crystal	space group	case	theory	remark	result
Ti4ZnAl11	P4mm, tetragonal	Cd_Al center (site 4 of 7), 4.55% Cd doping	TASK	-	D(E) averaged from about 0.4 eV below to about 0.4 eV above E_F 0.341 states/eV per atom
SnSi2Ge3	C2/m, monoclinic	-	LAK	doubtful: it includes the strain energy of another functional's geometry	E_form 0.12 eV atom⁻¹
Mo2Co2Ni3Si8	R3m, rhombohedral	Ge_Si center (site 6 of 8), 1 out of 24	vdW-DF3-opt2	doubtful: it includes the strain energy of another functional's geometry	ΔE_sub 0.27 eV
MgAuP	P3m1, trigonal	v_P^{×} center (7-fold site), supercell size: 24 atoms	r²SCAN	doubtful	D(E) averaged from about 0.4 eV below to about 0.4 eV above E_F 0.195 states/eV per atom
SnClBr	Pnma, orthorhombic	v_Br^{×} center, supercell size: 24 atoms	LDA	-	M_tot per cell 1 μ_B; largest on-site spin moment 0.348 μ_B
Sc3ZrSn2	P-4m2, tetragonal	Hf_Zr center, 1 out of 4	r2SCAN+D3(BJ)-ATM	-	ΔE_sub 0.30 eV
Mg4Rh5Ge	P4/mmm, tetragonal	-	PBEsol	-	bulk modulus 141 GPa
Ca3ScCu3Au	I4/mmm, tetragonal	-	PBEsol	-	D(E) averaged from about 0.4 eV below to about 0.4 eV above E_F 0.681 states/eV per atom; ΔE_mix vs. P4/mmm Ca3ScAu4 and P4/mmm Ca3ScCu4 4.928 meV per atom
CoPt	-	film, in (10-10) orientation,, thickness t ≈ 9 Å	PBEsol	-	D(E) averaged from about 0.2 eV below to about 0.2 eV above E_F 1.046 states/eV per atom; electron spin polarization in an energy window around E_F -45.21 %; largest on-site spin moment 1.954 μ_B
ScZr7	Immm	(100) surface, 7.8 Å film	HSE06	-	calculated band gap E_g 0.00 eV
Ag2Al(010)	Cm, monoclinic	film thickness 8.7 Å	LDA	doubtful	D(E) averaged from about 0.2 eV below to about 0.2 eV above E_F 0.315 states/eV per atom
NbVMoSi	Ama2, orthorhombic	-	optB88-vdW	-	D(E) averaged from about 0.4 eV below to about 0.4 eV above E_F 0.782 states/eV per atom
In2PAs	P3m1	neutral In vacancy, 36-atom cell	r²SCAN	-	mean radial displacement of the defect's first coordination shell (positive outward) 0.132 Å; maximum host-atom displacement 0.648 Å
Ca5Sn2Sb	I4/mcm, tetragonal	O_i^{×} center, supercell size: 32 atoms	HSE06	-	D(E) averaged from about 0.4 eV below to about 0.4 eV above E_F 0.193 states/eV per atom
Cd2Hg3SeTe4	C2	-	r²SCAN	-	ρ_calc 6.890 g cm⁻³; average distance from each atom to its closest neighbor 2.759 Å; unit-cell parameter a 14.50 Å; b-axis length 6.489 Å; length of lattice vector c 10.25 Å; β (conventional cell) 135.0 degrees
YTaGe(100)	P4/nmm, tetragonal	film thickness 6.0 Å	vdW-DF3-opt1	-	calculated band gap E_g 0.00 eV